DFT results

Gd5O4(TeO3)2Br3 (space group C2/m) was studied in r²SCAN, where its first-neighbor distance r(Te–O) equals 1.84 Å, its first-neighbor distance r(Gd–O) equals 2.19 Å and its first-neighbor distance r(Gd–Br) equals 3.07 Å.

CsPb3Br7 (space group C2/m) was studied in r²SCAN, where its r2SCAN Eg w/o SOC equals 2.90 eV.

Within r2SCAN+rVV10, NpIn2HgBr6 (space group R3, No. 146) is found to have a formation energy from the elements of -1.05 eV/atom.

SiCl2 (space group Pnma, No. 62) was studied in r2SCAN+rVV10, where its principal EFG component Vzz at the Si site equals -4.63 ×10²¹ V/m² and its Si-site field-gradient asymmetry parameter equals 0.72.

Within r2SCAN+rVV10, C6H14Cl4N4 (space group Pnnm, No. 58) is found to have an average atomic basin volume of carbon from Bader analysis of 9.3 Å³, an average atomic basin volume of hydrogen from Bader analysis of 3.0 Å³, an average atomic basin volume of nitrogen from Bader analysis of 12.9 Å³ and an average atomic basin volume of chlorine from Bader analysis of 32.6 Å³.

Within r²SCAN, La5Pt5Au2 (space group C2/m) is found to have an interband ε2 at 0.5 eV of 81, an interband ε2 at 0.75 eV of 43, an interband ε2 at 1 eV of 22, an interband ε2 at 1.25 eV of 17, an interband ε2 at 1.5 eV of 14 and an interband ε2 at 2 eV of 13.

Ag2SrRb2H6 (space group R-3m, No. 166) was studied in r²SCAN, where its formation energy from the elements equals -0.22 eV/atom.

Within r²SCAN, MoNbTi3 (space group C2/m, No. 12) is found to have a magnitude of e²qQ/h at the Mo site of 2.20 MHz and a highest-frequency Mo NQR line of 0.628 MHz.